First-principles data

When a surface Mo atom (bonded to H and 10 Mo, and to Si of the adsorbate; level with the adsorbate-free surface's top heavy atom; one of 2 alike) beside reacted SiH3 (split into SiH (on Mo) and 2 × H (on Mo)) on pristine molybdenum (110) substrate (surface concentration Γ = 0.89 nm⁻²) is calculated with r2SCAN on r2SCAN+rVV10 geometries (remark: other products may be lower), the Bader atomic charge q(Mo) in the electronic ground state is 0.15 e, the Mo Bader charge (core-hole state, incl. hole charge) is -0.33 e and the full span of initial-state Mo 3d5/2 XPS shifts within the set of like atoms (highest − lowest) is 0.23 eV.
We ran r2SCAN on substitutional Al neighboring substitutional N in α-germanium (at the measured lattice, charge 0, C3v symmetry, atom: the defect's Al, with 1 N and 3 Ge as neighbours) and found that its on-site force constant along the stiffest axis (all other atoms fixed) is 10.3 eV/Å², its on-site IFC (intermediate axis, other atoms fixed) is 9.22 eV/Å² and its on-site force constant along the softest direction (all other atoms fixed) is 9.21 eV/Å².
When interstitial Pt in zinc-blende GaAs (F-43m) (neutral, 1e20 defects/cm³) is calculated with PBEsol (partly with r2SCAN force constants) + T-matrix and Boltzmann transport (remark: the same calculation in r2SCAN missed its lab check; rough, as an atom is too loosely held to be harmonic), the defect contribution to the mean phonon scattering rate at 0.5 THz is 1.8 ns⁻¹, the defect contribution to the mean phonon scattering rate at 1 THz is 9.8 ns⁻¹, the defect contribution to the mean phonon scattering rate at 1.5 THz is 40 ns⁻¹, the defect contribution to the mean phonon scattering rate at 2 THz is 83 ns⁻¹, the defect contribution to the mean phonon scattering rate at 3 THz is 95 ns⁻¹ and the defect contribution to the mean phonon scattering rate at 4 THz is 69 ns⁻¹.
We ran HSE06 on r2SCAN geometries on an O atom (neighbours Ga at 1.79 Å (which has 4 O), In at 2.09 Å (6 O), In at 2.17 Å (5 O); 2.4 Å from the defect) at interstitial H (charge -1; as H on metal; nearest metals In at 1.7 Å, In at 2.1 Å, In at 2.9 Å, Ga at 3.0 Å and In at 3.6 Å) in indium gallium oxide (amorphous, 3 In per 1 Ga) (remark: such values missed their lab check; a learned potential made the glass; usually not the lowest form at this charge; includes a lasting rearrangement of the glass) and found that its C_Q(¹⁷O) is 5.50 MHz and its η_Q is 0.56.
When adsorbed CH4 on Rh(100) is calculated with r2SCAN+rVV10//rev-vdW-DF2 (remark: the same calculation in rev-vdW-DF2 missed its lab check on binding energies), the G_ads (harmonic), 10 Pa, 200 °C is 0.56 eV, the G_ads (harmonic), 10 Pa, 300 °C is 0.71 eV and the G_ads (harmonic), 10 Pa, 400 °C is 0.86 eV.
When interstitial H inside the layer in free-standing monolayer 1T-PtS2 is calculated with r2SCAN+rVV10 (remark: the same atoms are lower as another defect; such values missed their lab check), the (+/0) thermodynamic transition level above the valence band edge is 0.11 eV, the (+/0) thermodynamic transition level below the conduction band edge is 1.95 eV, the (+1/0) transition level referenced to vacuum is -6.57 eV, the (0/-) thermodynamic transition level above the valence band edge is 1.45 eV, the (0/-) thermodynamic transition level below the conduction band edge is 0.61 eV and the (0/-1) transition level referenced to vacuum is -5.23 eV.
We ran HISS on interstitial chlorine in amorphous indium gallium zinc oxide (In:Ga:Zn = 2:3:1) (remark: a learned potential made the glass; not checked against measurements; a lower hop is often missed; one hop doesn't show how mobile it is) and found that its std. dev. over sites of the minimum single-hop Cl migration energy, charge state -1 is 0.55 eV.
When C on Se's site beside C on Se's site in the same plane in free-standing monolayer 2H-WSe2 is calculated with dielectric-dependent range-separated hybrid r2SCAN (remark: such values missed their lab check), the (0/-) thermodynamic transition level above the valence band edge is 1.42 eV, the (0/-) thermodynamic transition level below the conduction band edge is 1.15 eV and the (0/-1) transition level referenced to vacuum is -4.34 eV.
We ran binary-encounter-Bethe (BEB) theory on G0W0 levels//ωB97X-D3(BJ) on gaseous Si(OMe) (name: methoxosilicon) (remark: not checked against measurements) and found that its k_iz (Maxwellian, T_e = 2 eV) is 8.4e-16 m³/s, its k_iz (Maxwellian, T_e = 3 eV) is 4e-15 m³/s, its k_iz (Maxwellian, T_e = 5 eV) is 1.8e-14 m³/s and its k_iz (Maxwellian, T_e = 10 eV) is 7.1e-14 m³/s.
When the N-for-O substitution in amorphous Ga-Zn oxide with 1 Ga to every 2 Zn (averaged over sites) is calculated with r2SCAN (remark: a learned potential made the glass; not checked against measurements, and a related check on crystals missed; a single hole may be bound too weakly), the (+/0) thermodynamic transition level below the conduction band edge is 1.30 eV, the (0/-) thermodynamic transition level below the conduction band edge is 0.72 eV, the (+/0) thermodynamic transition level above the valence band edge is 0.25 eV and the (0/-) thermodynamic transition level above the valence band edge is 0.83 eV.
We ran HSE06 ΔSCF on r2SCAN+rVV10 geometries on an N atom (in FN; bonded to F, and to Si and Ge of the surface) of reacted NF3 (split into FN (on Ge and Si), F (on Si) and F (on Ge)) on bare Si0.5Ge0.5(100), with buckled dimers (p(2×2)) (coverage 0.82 per nm²) (remark: one random arrangement of the alloy; other products may be lower; less sure, as electrons probably drifted into a level that the hole pulls down) and found that its N 1s core-level binding energy (CLBE, from the surface's pre-adsorption vacuum level, aligned to one measured peak) is 403.93 eV.
When Al on Hf's site next to Ti on Hf's site in monoclinic HfO2 (P21/c) (charge 0, spin 1/2, about C1 symmetry, nucleus: Ti with 7 O at 1.89 to 2.31 Å, part of the defect, 2.24 Å from the atom with the most spin) is calculated with HSE06 (remark: not checked against measurements; a lower, rearranged state exists), the quadrupole coupling constant eQV_zz/h for titanium-47 is 42.3 MHz and the quadrupolar asymmetry parameter η_Q is 0.65.